Calculated properties

monoclinic KLiSnS₂ (C2/m), pressurized to 2 GPa | DD-RSH-CAM | calculated minimum direct energy gap: 3.122 eV
monoclinic SnGeHgO₂Cl₂ (Cm) | DFT-HSE06 | calculated minimum direct energy gap: 3.227 eV
rhombohedral AuBiS₂ (R-3m), +1.5% equibiaxial strain in (0001), other strain components zero | DFT-HSE06 | calculated minimum direct energy gap: 2.216 eV | E_strain: 3.589 meV per atom | mean biaxial stress (tension positive): 1.296 GPa
monoclinic ordered FrCs₁.₅Rb₀.₅H₃ (Cm) | DFT-HSE06 | calculated minimum direct energy gap: 3.130 eV
orthorhombic Cu₂SOH₂ (Pmn2₁) | DFT-HSE06 | calculated minimum direct energy gap: 2.431 eV
ScAlN2 (R-3m), at 16 GPa | DD-r2SCANH | calculated minimum direct energy gap: 3.901 eV
tetragonal BiSeO (I4/mmm) | N12-SX | calculated minimum direct energy gap: 1.417 eV
Rb2NaAlF6 (P-3m1) | DD-r2SCANH+SOC | calculated minimum direct energy gap: 12.57 eV
rhombohedral ordered In₀.₂₅Ga₀.₂₅Al₀.₅N (R-3m), (0001) plane strained biaxially by -1% | DFT-HSE06 | calculated minimum direct energy gap: 3.990 eV
Al3NPAs (P3m1) | DFT-HSE06 | calculated minimum direct energy gap: 0.161 eV
monoclinic Na₂LaYSe₄ (P2/m) | r2SCAN+D3(BJ) | calculated minimum direct energy gap: 2.420 eV
monoclinic FrAlS₂ (C2/c) | DD-PBE0 | calculated minimum direct energy gap: 5.279 eV
cubic TiMnCoSn (F-43m), (001) plane strained biaxially by +1.5% | HISS | calculated minimum direct energy gap: 1.774 eV | E_strain: 7.950 meV per atom | mean biaxial stress (tension positive): 6.230 GPa
SrZnOS (P63mc) | DFT-r2SCAN | calculated minimum direct energy gap: 3.103 eV
cubic ordered Mg₀.₇₅Hg₀.₂₅S (P-43m), pressurized to 1 GPa | GW (G0W0@PBE) | calculated minimum direct energy gap: 3.274 eV
orthorhombic ordered Ge₀.₅Si₂.₅C (Pmm2) | DFT-HSE06 (remark: doubtful) | calculated minimum direct energy gap: 0.436 eV
rhombohedral NaKO (R3m) | HSEsol | calculated minimum direct energy gap: 2.902 eV
CaZn7O8 (P3m1) | PBE0 | calculated minimum direct energy gap: 3.499 eV
magnesium aluminium oxide spinel (Fd-3m), ε_[111] = -1.2%, uniaxial | DFT (LDA) | calculated minimum direct energy gap: 5.320 eV
tetragonal InGa₂N₃ (I-4m2), ε_[001] = -1.5%, uniaxial | DFT-HSE06 | calculated minimum direct energy gap: 1.856 eV
rhombohedral CdLuAsS (R3m) | sX-LDA | calculated minimum direct energy gap: 1.748 eV
rhombohedral BaCaBiPO₆ (R3) | DFT-r2SCAN | calculated minimum direct energy gap: 3.441 eV
luzonite-type In₀.₂₅Ga₀.₇₅P | GW (G0W0@HSE06) | calculated minimum direct energy gap: 2.289 eV
RbRhTe2 (R-3m), on the lattice of KRhTe2 | DFT-r2SCAN | calculated minimum direct energy gap: 0.901 eV
Au2ZnSiSe2S2 (C2), on the lattice of Ag2ZnSiSe2S2 | DSH | calculated minimum direct energy gap: 2.501 eV
trigonal Sn₂As₂Te₅ (P-3m1) | revPBE0 (remark: doubtful) | calculated minimum direct energy gap: 0.767 eV
tetragonal ordered Sn₀.₁₂₅Si₀.₈₇₅ (I-42m), (001) plane strained biaxially by -1% | DFT-PBEsol | calculated minimum direct energy gap: 0.528 eV
zinc-blende BeSe (F-43m), +3% shear strain between [001] and [110] | HLE16 | calculated minimum direct energy gap: 4.862 eV; vs measured: unstrained BeSe (zincblende, F-43m): smallest direct gap 5.5 eV (direct gap at zone centre)
monoclinic AgAsO₃ (C2/m) | HISS+SOC | calculated minimum direct energy gap: 3.005 eV
cubic potassium hexafluoroniobate(V) (Fm-3m) | RS-DDH | calculated minimum direct energy gap: 11.69 eV
NaLi3Be2S4 (Cm), at 8 GPa | DFT-HSE06 | calculated minimum direct energy gap: 5.173 eV
monoclinic Zn₂PCl₂ (C2/m), fixed Hg₂PCl₂ cell | DFT-PBEsol | calculated minimum direct energy gap: 2.160 eV